DFT results

CaTlBi$_2$ (221) surface (P4/mmm) | r2SCAN+rVV10 | surface formation energy 0.5 J m⁻²
Be$_2$Sn$_2$As$_3$P (C2) | hybrid DFT (HSE06) | calculated E$_g$^dir 1.51 eV
Ca$_4$PdCu$_3$ (Pmm2) | DFT (r2SCAN) | atomic volume 24 Å³/atom
CdIn$_4$As$_4$Se (R3m), Pd interstitial defect (Pd$_{i}$) | r2SCAN+rVV10, against HSE06's band edges | depth of the donor charge transition level from the CBM 0.09 eV | depth of the defect's deepest level from the nearer band edge 0.09 eV
AgHgS (C2/m) | r2SCAN+rVV10 | theoretical density 8.18 g/cm³ | energy relative to competing phases 24 meV per atom | E$_{coh}$ per atom 2.47 eV per atom
Gd$_3$AsS$_2$ (P$\bar{3}$m1) | r2SCAN+rVV10 | bulk modulus 91 GPa
Yb$_3$Al$_5$O$_{12}$ (ytterbium aluminium garnet) (Ia$\bar{3}$d) | HSE06+D3 | calculated band gap 5.2 eV
Zr$_6$Rh$_7$Al$_{16}$ (Fm$\bar{3}$m) | DFT (r2SCAN) (remark: the magnetic order is undecided) | magnetization M 0.0 Bohr magnetons per atom
orthorhombic SrNbO$_3$, P interstitial defect (P$_{i}$) | DFT (r2SCAN) | P binding energy (one added atom) -2.49 eV | relaxation volume Ω$_{rel}$ of an interstitial phosphorus atom 9.1 Å^3 | change in total cell magnetisation on addition of one phosphorus atom 0.89 Bohr magnetons
TbFeAl (102) surface (Amm2) | DFT (r2SCAN) | surface formation energy 1.5 J m⁻²
CuGa (Pnma) | DFT (r2SCAN) | E$_f$ -0.1 eV per atom
Co$_2$Pd$_4$As$_3$ (Amm2) | DFT (r2SCAN) | bulk modulus 175 GPa